Calculated properties

hybrid DFT (HSE06) run on CsRu2AsP (Cmcm) finished: formation energy = -0.6 eV/atom
rev-vdW-DF2 run on Se8Te3O (C2) finished: formation energy = 0.0 eV/atom
SevenNet-0 (machine-learned potential) run on In2Sb4Se4Te5 (Cm), 2D sheet, 1 layer thick (remark: doubtful: it includes the strain energy of another functional's geometry) finished: formation energy = -0.3 eV/atom
hybrid DFT (HSE06) run on V5Ni intermetallic (Cmmm) (remark: doubtful: it includes the strain energy of another functional's geometry) finished: formation energy = -0.1 eV/atom
r2SCAN+D3(BJ) run on ZrSnS2Se2 (C2/m), sheet, 1 layer finished: formation energy = -1.0 eV/atom
DFT (r2SCAN) run on Ir3Ni3GeSi5 (Pmm2) finished: formation energy = -0.4 eV/atom
SevenNet-0 (machine-learned potential) run on CoIn5 intermetallic (I4/mcm) finished: formation energy = 0.0 eV/atom
DFT (r2SCAN) run on LaIrAuAl5 intermetallic (Imm2) finished: formation energy = -0.7 eV/atom
DFT (r2SCAN) run on Ni3PdPt4Bi8 intermetallic (P-3m1) finished: formation energy = -0.2 eV/atom
SevenNet-0 (machine-learned potential) run on TiNb5Co16Al2 (Fmmm) finished: formation energy = -0.2 eV/atom
hybrid DFT (HSE06) run on ordered Ta0.25Nb0.75Ru (P4/mmm) (remark: doubtful: it includes the strain energy of another functional's geometry) finished: formation energy = -0.4 eV/atom
DFT (PBEsol) run on Sc8Sn3Bi (I4mm) finished: formation energy = -0.6 eV/atom
DFT (LDA) run on Ag8In3 (C2/m) (remark: doubtful: it includes the strain energy of another functional's geometry) finished: formation energy = -0.1 eV/atom
hybrid DFT (HSE06) run on RbLi2AcBi2 (P-3m1) finished: formation energy = -0.8 eV/atom
DFT (LDA) run on CsRb3Cd2Pb2 intermetallic (Pm) (remark: doubtful: it includes the strain energy of another functional's geometry) finished: formation energy = -0.2 eV/atom
SCAN+rVV10 run on Y10Ga3As3 (P-62m) (remark: doubtful: it includes the strain energy of another functional's geometry) finished: formation energy = -1.0 eV/atom
PET-OMat-S (machine-learned potential) run on Pt5Ni3 intermetallic (P4/mmm) finished: formation energy = -0.1 eV/atom
MACE-MPA-0 (machine-learned potential) run on Ti2CoNi3Al10 (Amm2) finished: formation energy = -0.5 eV/atom
DFT (PBEsol) run on Zr6CuTe2 (zirconium copper telluride) (P-62m) finished: formation energy = -0.6 eV/atom
rev-vdW-DF2 run on TiMo2NbSe8 (titanium molybdenum niobium selenide) (Pmm2) finished: formation energy = -0.8 eV/atom
hybrid DFT (HSE06) run on Mn3IrSi (P213) (remark: doubtful: it includes the strain energy of another functional's geometry) finished: formation energy = -0.1 eV/atom
MACE-MPA-0 (machine-learned potential) run on Ti6CoNi5 intermetallic (C2/m) finished: formation energy = -0.4 eV/atom
DFT (r2SCAN) run on U4ReOsAl6 intermetallic (P-3m1) (remark: doubtful: it includes the strain energy of another functional's geometry) finished: formation energy = -0.3 eV/atom
r2SCAN+SOC run on InB3N4 (P3m1) (remark: doubtful: it includes the strain energy of another functional's geometry) finished: formation energy = -0.3 eV/atom
TM run on Y2Ni6Al3Tl (C2/m) (remark: doubtful: it includes the strain energy of another functional's geometry) finished: formation energy = -0.4 eV/atom
hybrid DFT (HSE06) run on Al4SeS3Te2 (Cm) finished: formation energy = -1.0 eV/atom
hybrid DFT (HSE06) run on ordered Al2Te1.5S1.5 (Cm) finished: formation energy = -0.9 eV/atom
rev-vdW-DF2 run on Bi2TeSe3Cl8 (P1) finished: formation energy = -0.7 eV/atom
N12 run on La4Al3InO4 (lanthanum aluminum indium oxide) (I4mm) finished: formation energy = -1.9 eV/atom
MACE-MPA-0 (machine-learned potential) run on GdTe2 (gadolinium telluride) (P4/nmm) finished: formation energy = -1.3 eV/atom
DFT (PBEsol) run on Co2NiIr2Al5 intermetallic (Cm) finished: formation energy = -0.7 eV/atom
PET-OMat-S (machine-learned potential) run on Pt2Ni3Sn4 intermetallic (P3m1) finished: formation energy = -0.4 eV/atom